Computed values

- NaGeNO (space group No. 59): DFT (LDA) (remark: doubtful) reciprocal of the direction-averaged inverse hole effective mass 0.677 m_e
- Al8P4As3Sb (space group No. 156): r2SCAN-L reciprocal of the direction-averaged inverse hole effective mass 0.313 m_e
- CaCu2SiSe2Te2 (space group No. 5): DFT-PBEsol (remark: doubtful: it relaxed to a cell whose proportions differ from the given one's by over 8%) reciprocal of the direction-averaged inverse hole effective mass 0.369 m_e, isotropic shear modulus μ (Hill approximation) 16.22 GPa, aggregate Young's modulus Y (VRH) 41.86 GPa, Voigt-Reuss-Hill Poisson ratio ν_VRH 0.290, polycrystalline longitudinal elastic wave velocity vl 3.211 km s⁻¹
- CaPdO3 (space group No. 148): mTASK reciprocal of the direction-averaged inverse hole effective mass 4.244 m_e
- Ba2Pb2SbSe2Br (space group I4/mmm): optB88-vdW (remark: doubtful: the gap is so narrow that the bands may be inverted) reciprocal of the direction-averaged inverse hole effective mass 0.344 m_e
- LuCoH6 (space group No. 166): DFT-PBEsol reciprocal of the direction-averaged inverse hole effective mass 0.269 m_e, isotropic shear modulus μ (Hill approximation) 59.94 GPa, aggregate Young's modulus Y (VRH) 148.4 GPa, elastic stiffness coefficient c11 201.6 GPa, elastic stiffness coefficient c12 52.76 GPa
- FrK4Br5 (space group No. 71): r2SCAN+D3(BJ) (remark: doubtful) reciprocal of the direction-averaged inverse hole effective mass 0.985 m_e
- Cu4TiTeS3 (space group No. 8): DFT-PBEsol (remark: doubtful) reciprocal of the direction-averaged inverse hole effective mass 0.889 m_e
- Al4SeS5 (space group Cm): r2SCAN+D3(BJ) (remark: doubtful) reciprocal of the direction-averaged inverse hole effective mass 0.571 m_e
- ScY2AlO6 (space group C2/m): DFT-PBEsol reciprocal of the direction-averaged inverse hole effective mass 1.036 m_e, isotropic shear modulus μ (Hill approximation) 76.82 GPa, aggregate Young's modulus Y (VRH) 201.9 GPa, Voigt-Reuss-Hill Poisson ratio ν_VRH 0.314, polycrystalline longitudinal elastic wave velocity vl 7.424 km s⁻¹
- CaZr2TeO8 (space group No. 65): DFT-PBEsol reciprocal of the direction-averaged inverse hole effective mass 2.237 m_e, isotropic shear modulus μ (Hill approximation) 81.40 GPa, aggregate Young's modulus Y (VRH) 211.6 GPa, Voigt-Reuss-Hill Poisson ratio ν_VRH 0.300, polycrystalline longitudinal elastic wave velocity vl 7.406 km s⁻¹
- In2Ga3AlP6 (space group P-4m2): DFT (LDA) reciprocal of the direction-averaged inverse hole effective mass 0.196 m_e
- Sr2Sb2O5 (space group No. 12): DFT (LDA) (remark: doubtful: it relaxed to a cell whose proportions differ from the given one's by over 8%) reciprocal of the direction-averaged inverse hole effective mass 1.815 m_e, isotropic shear modulus μ (Hill approximation) 22.46 GPa, aggregate Young's modulus Y (VRH) 60.91 GPa, Voigt-Reuss-Hill Poisson ratio ν_VRH 0.356, polycrystalline longitudinal elastic wave velocity vl 4.235 km s⁻¹
- Ba3SrTaNbS9 (space group No. 156): DFT (r2SCAN) reciprocal of the direction-averaged inverse hole effective mass 0.794 m_e
- AsCrF6 (space group No. 148): DFT-PBEsol (remark: doubtful) reciprocal of the direction-averaged inverse hole effective mass 3.909 m_e
- CdI2Cl (space group C2): DFT (r2SCAN) (remark: doubtful: it relaxed to a cell whose proportions differ from the given one's by over 8%) reciprocal of the direction-averaged inverse hole effective mass 1.085 m_e, max. Γ phonon freq. (computed cell) 238.7 cm⁻¹
- GaAl2B2P5 (space group R3m): DFT (r2SCAN) reciprocal of the direction-averaged inverse hole effective mass 0.354 m_e
- CdAl2SeTe3 (space group No. 1): SG4 reciprocal of the direction-averaged inverse hole effective mass 0.311 m_e, isotropic shear modulus μ (Hill approximation) 16.90 GPa, aggregate Young's modulus Y (VRH) 42.75 GPa, Voigt-Reuss-Hill Poisson ratio ν_VRH 0.265, polycrystalline longitudinal elastic wave velocity vl 3.254 km s⁻¹
- CdHg2ZnTe3S (space group No. 8): hybrid DFT (HSE06) reciprocal of the direction-averaged inverse hole effective mass 0.155 m_e, mixing enthalpy with respect to Cm CdHg2ZnTe4 and Cm CdHg2ZnS4 28.52 meV/atom
- Mn2SnO4 (space group Cmmm): hybrid DFT (HSE06) (remark: doubtful) reciprocal of the direction-averaged inverse hole effective mass 1.036 m_e
- Ca2P2O7 (space group No. 12): DFT (LDA) reciprocal of the direction-averaged inverse hole effective mass 2.433 m_e
- Ag2CdZn3Al2S8 (space group No. 1): r2SCAN+SOC (remark: doubtful) reciprocal of the direction-averaged inverse hole effective mass 0.803 m_e
- NaCaAlH6 (space group No. 216): EV93 reciprocal of the direction-averaged inverse hole effective mass 0.667 m_e
- Zn3STe2 (space group No. 21): DFT (r2SCAN) reciprocal of the direction-averaged inverse hole effective mass 0.348 m_e